First-principles data

We ran GGA-PBE on the (10-10) facet of trigonal Rh-Co compound RhCo2 (space group P-3m1, trigonal) (4.5 Å film) and found that its density of states within about 0.2 eV of the Fermi level is 1.404 states/eV per atom, its spin polarisation near the Fermi level is -48.11 % and its largest spin moment on one atom is 1.952 μB.